Compound	Symmetry	System	Method	Remark	Result
IrPt23Ag8	P4/mmm	-	r2SCAN	-	DOS within ~0.4 eV of EF 0.800 states/eV per atom
(010)-oriented Zr2Ta3Si4 surface	P2_1/c	film 6.8 angstroms in thickness	r2SCAN+SOC	-	WF 3.62 eV
In5AlN5As	P3m1	neutral V_In center (site 4 of 5), 36-site supercell, all Δμ = 0 relative to the elemental phases	MACE-MPA-0 (machine-learned potential)	doubtful: a label or description may not fit the structure that was computed	formation energy E_f -0.70 eV
(100)-oriented YAu2Ga2 surface	I4/mmm	film 7.9 angstroms in thickness	rMS-RPBEl	-	WF 4.00 eV